ordered Hg0.5Zn0.5Se (space group #6) by HSE (remark: doubtful: it includes the strain energy of another functional's geometry) -> total energy with respect to the Cm configuration with 58% unlike-atom pairs 3.358 meV per atom
Ga2Al2BAs5 (space group #1), P1 order with 63% unlike pairs by LDA (remark: doubtful: it includes the strain energy of another functional's geometry) -> total energy with respect to the Cm configuration with 58% unlike-atom pairs 0.894 meV per atom
ordered NbSe0.75S1.25 (space group #156) by PET-MAD-S 1.6 (machine-learned potential) (remark: doubtful: it includes the strain energy of another functional's geometry) -> total energy with respect to the Cm configuration with 58% unlike-atom pairs 0.209 meV per atom